Calculated properties

self-trapped holes (a peroxide at charge +2) in amorphous Ga-Zn oxide (Ga:Zn = 5:1), on atoms within a few Å of an O site at the top of the valence band, originally bonded to Ga at 1.83 Å, Ga at 1.84 Å, Zn at 2.01 Å / HSE06 (remark: a learned potential made the glass; not checked against measurements, and a related check on crystals missed; one site in one model) / (2+/0) charge transition level below the CBM: 2.65 eV / (2+/0) charge transition level above the VBM: 0.97 eV
4H-carborundum in P6$_{3}$mc, Cl substitutional on C, 4H polytype, charge 0, spin 1/2, on the hexagonal site of C, about Cs symmetry, nucleus: C with 4 Si at 1.83 to 1.91 Å, 1.83 Å from the atom with the most spin, mean of 2 alike / PBEsol on HSE06 geometries / ¹³C isotropic hyperfine parameter a$_{iso}$: 23.8 MHz / ¹³C anisotropic hyperfine parameter b (A∥ = a + 2b): 2.21 MHz / Voronoi spin population of the atom: 0.033 electrons
gaseous Si(vinyl)Cl2, name: dichloro(vinyl)silicon / ωB97M-V//ωB97X-D3(BJ) (remark: not checked against measurements) / vertical IP: 8.14 eV / AIE: 6.98 eV / vertical electron affinity: 1.46 eV / AEA: 2.41 eV / anion VDE: 3.20 eV
β-Si3N4(0001) with 6.0 OH and 6.0 NH per nm², ordered monolayer of the silanetriol C12H28O3Si (O-H* + R-Si(OH)3 → O-Si(OH)2R* + H2O, R = dodecyl) / BEEF-vdW on rev-vdW-DF2 geometries (remark: this kind of calculation missed its lab check; the silanes aren't cross-linked) / surface coverage giving the lowest energy per molecule, out of 2 and 4: 2.00 molecules/nm²
gaseous Ta(NtBu)H3⁻, doublet, anion of: (tert-butylimido)trihydridotantalum / ωB97X-D3(BJ) / q$_{Hirshfeld}$(Ta): 0.19 e / Hirshfeld partial charge of the tert-butylimido (NtBu) ligand: -0.49 e / lowest net charge from Hirshfeld population analysis on any single-atom H ligand of the central Ta: -0.24 e / maximum partial charge (Hirshfeld) of any monatomic H ligand on the central Ta: -0.23 e / unpaired spin population on tantalum from Hirshfeld analysis: 0.91 / Hirshfeld spin population (N$_{α}$ − N$_{β}$) of the tBuN moiety: 0.00
gas-phase DEA reaction AsClBr + e⁻ → AsCl⁻ + Br / B2GP-PLYP-D3(BJ)//ωB97X-D3(BJ) (remark: not checked against measurements) / E$_{th}$ (thermochemical, 0 K): 1.35 eV
α-cristobalite SiO2(101) with 4.9 single silanols per nm², reaction O-AlEt2* + NH2 → O-AlEt(CH2CH2)* + NH3 (hydrogen abstraction by a radical; following O-H* + AlEt3 → O-AlEt2* + C2H6; the grafted Al is bonded to one O and one OH of the surface), 1.63 nm² cell / HSE06-D3(BJ)//r²SCAN+rVV10 (remark: not checked against measurements; no other adsorption site was searched) / ΔE$_{ads}$ of the pre-reaction complex (negative when bound): -0.58 eV
surface reaction AlH(CH$_{3}$)$_{2}$* + Ti(CH$_{3}$)Cl$_{3}$* → AlH(CH$_{3}$)$_{2}$Cl* + Ti(CH$_{3}$)Cl$_{2}$* on the Al-terminated γ-TiAl(110) surface / rev-vdW-DF2 / Ti–Cl distance in the transition state, breaking bond: 3.65 Å / Al···Cl distance in the TS geometry (bond making): 2.98 Å / ν‡ (magnitude of the imaginary frequency, fixed slab): 55 1/cm / net atomic Bader charges summed over the adsorbate in the transition state: -2.36 e / ZPVE correction to the forward barrier height: 0.01 eV
pristine W(110), reaction Mo(CO)6 → Mo(CO)5* + CO* at a full inhibitor layer of benzaldehyde (bound by benzaldehyde → C7H5O* + ½ H2; 2.0 per nm²), less one molecule per cell,, in-plane cell area 1.48 nm², pressure of the gas 10 Pa / transition-state theory on rev-vdW-DF2//r²SCAN+rVV10 (remark: not checked against measurements; from a constrained structure, not a true saddle; with estimated vibrations) / log10 of the rate constant from the adsorbed state in s⁻¹ at 250 °C: 12.4
amorphous Ga-Zn oxide (Ga:Zn = 2:1), Ga atom (bonded to 4 O; 2.76 Å from the defect) at an O vacancy (charge +2; the missing O was bonded to 3 Ga; nearest metals Ga at 2.2 Å, Ga at 2.2 Å, Ga at 2.8 Å, Ga at 3.3 Å and Zn at 3.4 Å) / HSE06 on r²SCAN geometries (remark: such values missed their lab check; a learned potential made the glass; includes a lasting rearrangement of the glass) / ⁷¹Ga C_Q: 39.0 MHz
the gas-phase dissociative electron attachment e⁻ + FeI2(CO) → FeI2⁻ + CO / ωB97M-V//ωB97X-D3(BJ) (remark: not checked against measurements) / E$_{th}$ (thermochemical, 0 K): -1.99 eV
hafnium(IV) oxide in Pca2$_{1}$, W at an interstitial site / DD-RSH-CAM (remark: a lower state may be missing; this method missed its lab check on levels) / emission linewidth at 300 K for electron capture by the +4 charge state: 0.69 eV
Hf$_{0.5}$Zr$_{0.5}$O$_{2}$ (polar orthorhombic Pca2₁) doped with Sc on 12.5% of the cation sublattice and charge-balanced by vacancies on 3.12% of O sites, mechanically free, single Hf$_{14}$Zr$_{14}$Sc$_{4}$O$_{62}$ SQS, monodomain, long axis as 1, polarization as 3, sign of P taken from the fluorite reference / PBEsol (remark: not checked against measurements; functionals disagree widely) / d33 piezoelectric coefficient: -0.3 pm/V / d33,f piezo coefficient of a clamped thin film (c-axis direction): -0.71 pm/V
C dangling bond back-bonded to three Si atoms near the interface of SiO$_{2}$ on the polar faces of 4H-SiC (model 2), 0.8 Å into the 4H-SiC from interface 2, the C face, (000-1), of 4H-SiC against SiO2, total charge 0, reaction: C• + H2 → C-H + H / HSE06 + transition-state theory with a kT/h prefactor (remark: one path at one site in one model; this method missed its lab check) / log10 of the forward rate constant (s⁻¹) from the ZPE-corrected barrier at 125 °C: 9.0 / log10 of the forward rate constant (s⁻¹) from the ZPE-corrected barrier at 400 °C: 10.8 / log10 of the backward rate constant in s⁻¹, including ZPE correction, at 125 °C: 8.3 / log10 of the backward rate constant in s⁻¹, including ZPE correction, at 400 °C: 10.4
Co at the Σ11 (113)[1-10] symmetric tilt grain boundary in fcc Ir, substituting for Ir, 8.16 solute atoms per nm² / r²SCAN + Landauer transport (remark: this method missed its lab check on pure metals' clean boundaries; what a magnetic solute adds depends strongly on the functional; may not be converged) / spin-up channel area-specific resistance: 1.04 fΩ m² / spin-resolved specific resistance (spin down): 0.951 fΩ m²
gas-phase dissociative electron attachment e⁻ + GeH2Me → GeH2⁻ + CH3 / CCSD(T)//ωB97X-D3(BJ) (remark: not checked against measurements) / E$_{th}$ (thermochemical, 0 K): 1.08 eV
In substituting for one Si atom in the outermost atomic layer of Si-terminated Mo$_{3}$Si(110) / rev-vdW-DF2 (remark: this method missed its lab check on pure metals) / substitutional impurity formation energy (μ_In set by gaseous InH$_{3}$ minus 3/2 H$_{2}$, μ_Si by bulk solid Si): -1.38 eV / segregation energy E$_{seg}$ with respect to the same type of site at a depth of 3.2 Å (negative if this site is favoured): -1.30 eV
low-density non-crystalline InGaZnO$_{4}$ (mass density 4.75 g/cm³), O atom (bonded to 2 In and 2 Zn; 3.71 Å from the defect) at interstitial H (charge -1; as H on metal; nearest metals Ga at 1.6 Å, Zn at 2.1 Å, Ga at 3.2 Å, Zn at 3.4 Å and In at 3.7 Å) / r²SCAN (remark: not checked against measurements; a learned potential made the glass; usually not the lowest form at this charge; without the cell's charged background, about 0.2 eV higher per unit of positive charge; with the core hole its sign may differ) / O 1s binding energy shift without final-state effects, relative to the O average in the defect-free film: -0.17 eV / defect-induced initial-state shift in the O 1s binding energy of the same atom: -0.10 eV
44° asymmetrical (0 1 $\bar{3}$)/(0 2 $\bar{1}$) grain boundary of NiSi (MnP structure) / RPBE (remark: not checked against measurements) / grain boundary formation energy: 0.81 J/m2
bixbyite diindium trioxide in Ia$\bar{3}$, Ir substitutional on In, substitutional 8a site bonded to 6 O, mean bond length at the site 2.18 Å, chemical-potential limit that minimises the formation energy, μ_Ir − μ_Ir(elemental) = 0 eV, μ_In − μ_In(elemental) = -2.49 eV / r²SCAN with HSE06 band edges (remark: a lower state may be missing; the defect may not keep this charge in a larger cell; an unsure finite-size correction; not checked against measurements) / formation energy at the VBM for charge state +4: -3.03 eV
surface reaction H$_{2}$O_ads → OH_ads + H_ads on single-crystal Ru(10$\bar{1}$1) / r²SCAN+rVV10//rev-vdW-DF2 (remark: the same calculation in rev-vdW-DF2 missed its lab check) / reaction barrier measured from the adsorbed reactant: 0.66 eV / apparent activation barrier, referenced to the gas-phase reactant: -0.12 eV
cubic indium monophosphide in F$\bar{4}$3m, Sn substitutional on In, defect charge +1, concentration 1e20 cm⁻³, carrier-phonon scattering not included / HSE06 (partly with r²SCAN force constants) + T-matrix and Boltzmann transport (remark: the same calculation in r2SCAN missed its lab check on dopants that give free carriers) / average phonon-defect scattering rate at 0.5 THz due to the mass difference only: 5.4e-05 ns⁻¹ / average phonon-defect scattering rate at 1 THz due to the mass difference only: 0.0012 ns⁻¹ / average phonon-defect scattering rate at 1.5 THz due to the mass difference only: 0.013 ns⁻¹ / average phonon-defect scattering rate at 2 THz due to the mass difference only: 0.12 ns⁻¹ / average phonon-defect scattering rate at 3 THz due to the mass difference only: 0.14 ns⁻¹
zinc-blende gallium monophosphide in F$\bar{4}$3m, La substitutional on Ga, charge state q = 0 / r²SCAN (remark: rough, as an atom is too loosely held to be harmonic) / diagonal element of the isotropic on-site force-constant matrix of La: 9.7 eV/Å²
gas-phase EI fragmentation pathway TiCl$_{3}$(NC$_{4}$H$_{8}$) + e⁻ → TiCl$_{2}$(NC$_{4}$H$_{8}$) + Cl⁺ + 2e⁻, ligand: pyrrolidino / B2GP-PLYP-D3(BJ)//ωB97X-D3(BJ) (remark: not checked against measurements) / E$_{th}$ (thermochemical, 0 K): 17.27 eV